Relaxed structures from a DFT study of tBuNH2 adsorbed on Si(111), with one H on each top Si atom

They can include metastable forms and reference structures, such as a clean host or a free molecule. Learned potentials proposed many of the starting structures, and made any amorphous part.

A slab (C4H29NSi54), relaxed in r2SCAN+rVV10 with the first 27 atoms held:
88
Lattice="11.531 0 0 -5.7655 9.9862 0 0 0 31" pbc="T T F"
H 1.922 1.11 5
H 5.766 1.11 5
H 9.609 1.11 5
H 0 4.438 5
H 3.844 4.438 5
H 7.687 4.438 5
H -1.922 7.767 5
H 1.922 7.767 5
H 5.766 7.767 5
Si 1.922 1.11 6.496
Si 5.766 1.11 6.496
Si 9.609 1.11 6.496
Si 0 4.438 6.496
Si 3.844 4.438 6.496
Si 7.687 4.438 6.496
Si -1.922 7.767 6.496
Si 1.922 7.767 6.496
Si 5.766 7.767 6.496
Si 0 0 7.28
Si 3.844 0 7.28
Si 7.687 0 7.28
Si -1.922 3.329 7.28
Si 1.922 3.329 7.28
Si 5.766 3.329 7.28
Si -3.844 6.657 7.28
Si 0 6.657 7.28
Si 3.844 6.657 7.28
Si 0 0 9.629
Si 3.843 0.004 9.631
Si 7.689 0.001 9.629
Si 1.924 3.327 9.63
Si 5.764 3.329 9.633
Si 9.609 3.328 9.629
Si -0.001 6.658 9.622
Si 3.847 6.656 9.63
Si 7.685 6.656 9.629
Si 0 2.219 10.415
Si 3.845 2.22 10.432
Si 7.687 2.22 10.42
Si -1.92 5.548 10.408
Si 1.92 5.549 10.404
Si 5.767 5.546 10.426
Si -3.843 8.875 10.414
Si 0 8.875 10.406
Si 3.845 8.876 10.416
Si 1.922 5.548 12.749
Si 0.001 2.219 12.767
Si 3.842 2.225 12.792
Si 7.688 2.22 12.774
Si -1.919 5.546 12.755
Si 5.765 5.544 12.782
Si -3.844 8.874 12.765
Si 0.001 8.872 12.753
Si 3.845 8.874 12.768
Si 1.918 1.104 13.533
Si 5.768 1.099 13.525
Si 9.611 1.107 13.529
Si 0.004 4.441 13.52
Si 7.697 4.441 13.532
Si 3.834 4.451 13.539
Si -1.919 7.764 13.52
Si 1.92 7.763 13.52
Si 5.768 7.766 13.533
H 5.785 1.037 15.018
H 1.897 1.088 15.028
H 9.612 1.108 15.026
H 0.007 4.446 15.017
H 3.797 4.494 15.027
H 7.754 4.455 15.023
H -1.914 7.764 15.017
H 1.914 7.757 15.017
H 5.769 7.773 15.03
H 6.265 2.621 16.501
H 3.256 2.763 16.522
N 5.799 3.482 16.772
H 4.191 1.349 17.021
H 6.531 4.116 17.079
C 3.772 2.299 17.363
H 3.776 5.036 17.461
C 4.871 3.22 17.887
H 3.041 2.082 18.145
C 4.277 4.561 18.306
H 5.061 5.237 18.661
H 6.012 1.605 18.785
C 5.574 2.562 19.08
H 3.555 4.43 19.114
H 6.376 3.202 19.454
H 4.878 2.375 19.902

A slab (C4H29NSi54), relaxed in r2SCAN+rVV10 with the first 27 atoms held:
88
Lattice="11.531 0 0 -5.7655 9.9862 0 0 0 31" pbc="T T F"
H 1.922 1.11 5
H 5.766 1.11 5
H 9.609 1.11 5
H 0 4.438 5
H 3.844 4.438 5
H 7.687 4.438 5
H -1.922 7.767 5
H 1.922 7.767 5
H 5.766 7.767 5
Si 1.922 1.11 6.496
Si 5.766 1.11 6.496
Si 9.609 1.11 6.496
Si 0 4.438 6.496
Si 3.844 4.438 6.496
Si 7.687 4.438 6.496
Si -1.922 7.767 6.496
Si 1.922 7.767 6.496
Si 5.766 7.767 6.496
Si 0 0 7.28
Si 3.844 0 7.28
Si 7.687 0 7.28
Si -1.922 3.329 7.28
Si 1.922 3.329 7.28
Si 5.766 3.329 7.28
Si -3.844 6.657 7.28
Si 0 6.657 7.28
Si 3.844 6.657 7.28
Si -0.001 0 9.629
Si 7.689 0.001 9.63
Si -1.922 3.329 9.63
Si 1.922 3.33 9.629
Si 5.767 3.333 9.63
Si 0.001 6.656 9.63
Si 3.846 6.657 9.633
Si 7.685 6.655 9.63
Si -1.919 9.985 9.621
Si 0.001 2.22 10.416
Si 3.846 2.216 10.402
Si 7.688 2.22 10.418
Si -1.922 5.548 10.417
Si 1.924 5.549 10.422
Si 5.765 5.549 10.434
Si -3.839 8.877 10.402
Si 0.001 8.876 10.411
Si 3.844 8.876 10.421
Si 3.845 2.218 12.746
Si -3.839 8.879 12.745
Si 0.002 2.219 12.768
Si 7.687 2.221 12.77
Si -1.923 5.548 12.77
Si 1.926 5.545 12.777
Si 5.761 5.552 12.794
Si 0.003 8.876 12.76
Si 3.848 8.876 12.775
Si 1.929 1.107 13.517
Si 5.763 1.109 13.521
Si 9.61 1.111 13.53
Si 0.001 4.438 13.53
Si 3.841 4.422 13.535
Si 7.688 4.439 13.537
Si -1.921 7.771 13.521
Si 1.921 7.768 13.53
Si 5.78 7.78 13.53
H 1.937 1.103 15.013
H 5.754 1.111 15.018
H 9.612 1.111 15.027
H 0 4.436 15.027
H 3.819 4.352 15.023
H 7.699 4.433 15.034
H -1.927 7.778 15.018
H 1.882 7.793 15.026
H 5.83 7.838 15.016
H 3.858 7.635 16.639
H 2.998 6.261 16.701
N 3.946 6.623 16.669
H 6.592 6.42 16.909
H 5.249 4.327 17.016
H 6.053 7.89 17.732
C 6.082 6.799 17.797
H 3.729 4.267 17.92
C 4.735 4.697 17.905
C 4.672 6.222 17.887
H 6.667 6.53 18.678
H 5.266 4.342 18.79
H 2.965 6.335 19.227
C 3.982 6.731 19.158
H 3.921 7.822 19.15
H 4.524 6.429 20.058

A slab (C4H29NSi54), relaxed in r2SCAN+rVV10 with the first 27 atoms held:
88
Lattice="11.531 0 0 -5.7655 9.9862 0 0 0 31" pbc="T T F"
H 1.922 1.11 5
H 5.766 1.11 5
H 9.609 1.11 5
H 0 4.438 5
H 3.844 4.438 5
H 7.687 4.438 5
H -1.922 7.767 5
H 1.922 7.767 5
H 5.766 7.767 5
Si 1.922 1.11 6.496
Si 5.766 1.11 6.496
Si 9.609 1.11 6.496
Si 0 4.438 6.496
Si 3.844 4.438 6.496
Si 7.687 4.438 6.496
Si -1.922 7.767 6.496
Si 1.922 7.767 6.496
Si 5.766 7.767 6.496
Si 0 0 7.28
Si 3.844 0 7.28
Si 7.687 0 7.28
Si -1.922 3.329 7.28
Si 1.922 3.329 7.28
Si 5.766 3.329 7.28
Si -3.844 6.657 7.28
Si 0 6.657 7.28
Si 3.844 6.657 7.28
Si 0 0 9.629
Si 3.844 0.005 9.631
Si 7.689 0.001 9.629
Si -1.921 3.329 9.629
Si 1.926 3.327 9.631
Si 5.762 3.327 9.632
Si -3.842 6.657 9.627
Si 0 6.657 9.625
Si 3.845 6.657 9.629
Si 0.002 2.22 10.415
Si 3.844 2.219 10.44
Si 7.688 2.22 10.415
Si -1.919 5.548 10.413
Si 1.922 5.548 10.41
Si 5.769 5.548 10.414
Si -3.842 8.875 10.41
Si 0 8.876 10.409
Si 3.845 8.876 10.416
Si 0.001 2.22 12.766
Si 3.842 2.225 12.804
Si 7.69 2.221 12.767
Si -1.917 5.548 12.764
Si 1.924 5.55 12.757
Si 5.766 5.548 12.763
Si -3.843 8.876 12.758
Si 0.002 8.876 12.758
Si 3.846 8.876 12.768
Si 1.916 1.102 13.534
Si 5.773 1.104 13.527
Si 9.611 1.11 13.528
Si 0.006 4.439 13.527
Si 7.692 4.441 13.525
Si 3.843 4.454 13.538
Si -1.92 7.769 13.522
Si 1.922 7.766 13.524
Si 5.77 7.765 13.525
H 1.875 1.063 15.027
H 5.811 1.065 15.021
H 9.611 1.111 15.025
H 0.009 4.441 15.023
H 7.708 4.446 15.02
H 3.831 4.498 15.026
H -1.919 7.775 15.019
H 1.918 7.763 15.02
H 5.773 7.765 15.022
H 5.734 3.931 16.488
H 4.132 1.41 16.574
N 3.686 2.292 16.809
H 2.747 2.061 17.119
H 6.358 2.39 17.088
C 5.813 3.295 17.371
H 3.587 4.878 17.385
C 4.424 2.95 17.901
H 6.4 3.819 18.128
C 3.669 4.228 18.258
H 2.658 3.995 18.605
H 5.074 1.129 18.891
C 4.547 2.054 19.139
H 4.18 4.771 19.054
H 3.558 1.79 19.522
H 5.098 2.552 19.941

A slab (C4H29NSi54), relaxed in r2SCAN+rVV10 with the first 27 atoms held:
88
Lattice="11.531 0 0 -5.7655 9.9862 0 0 0 31" pbc="T T F"
H 1.922 1.11 5
H 5.766 1.11 5
H 9.609 1.11 5
H 0 4.438 5
H 3.844 4.438 5
H 7.687 4.438 5
H -1.922 7.767 5
H 1.922 7.767 5
H 5.766 7.767 5
Si 1.922 1.11 6.496
Si 5.766 1.11 6.496
Si 9.609 1.11 6.496
Si 0 4.438 6.496
Si 3.844 4.438 6.496
Si 7.687 4.438 6.496
Si -1.922 7.767 6.496
Si 1.922 7.767 6.496
Si 5.766 7.767 6.496
Si 0 0 7.28
Si 3.844 0 7.28
Si 7.687 0 7.28
Si -1.922 3.329 7.28
Si 1.922 3.329 7.28
Si 5.766 3.329 7.28
Si -3.844 6.657 7.28
Si 0 6.657 7.28
Si 3.844 6.657 7.28
Si 3.844 0 9.629
Si 7.689 0 9.631
Si 11.53 -0.001 9.63
Si -1.922 3.329 9.629
Si 1.922 3.327 9.626
Si 5.766 3.328 9.628
Si -3.843 6.657 9.629
Si -0.001 6.658 9.629
Si 3.845 6.659 9.63
Si 0.002 2.219 10.413
Si 3.844 2.219 10.414
Si 7.687 2.219 10.416
Si -1.921 5.547 10.417
Si 1.923 5.546 10.409
Si 5.766 5.546 10.413
Si -3.843 8.876 10.417
Si 0.001 8.877 10.417
Si 3.845 8.876 10.426
Si 0 2.218 12.762
Si 3.841 2.218 12.764
Si 7.69 2.218 12.767
Si -1.921 5.547 12.769
Si 1.922 5.541 12.757
Si 5.767 5.546 12.763
Si -3.842 8.878 12.768
Si -0.002 8.88 12.77
Si 3.847 8.883 12.783
Si 1.92 1.111 13.531
Si 5.765 1.115 13.529
Si 9.612 1.119 13.54
Si 0.002 4.435 13.526
Si 3.845 4.438 13.525
Si 7.688 4.436 13.528
Si -1.921 7.766 13.531
Si 1.921 7.759 13.516
Si 5.771 7.763 13.53
H 1.921 1.112 15.027
H 5.753 1.124 15.023
H 9.628 1.131 15.031
H 0.008 4.437 15.022
H 3.842 4.443 15.021
H 7.686 4.436 15.024
H 1.906 7.723 15.013
H 5.79 7.742 15.025
H -1.92 7.766 15.027
H 3.657 8.516 16.212
H 1.483 9.611 16.522
H 8.1 1.107 16.973
N 4.063 9.074 16.958
H 4.819 8.516 17.346
C 7.702 0.167 17.357
H 1.987 7.441 17.754
C 3.046 9.322 17.995
H 6.914 0.387 18.08
C 2.46 8.019 18.552
H 9.905 1.052 18.719
H 3.247 7.404 18.997
C 9.485 0.126 19.112
H 1.707 8.214 19.321
H 4.529 9.532 19.562
H 8.77 0.37 19.9
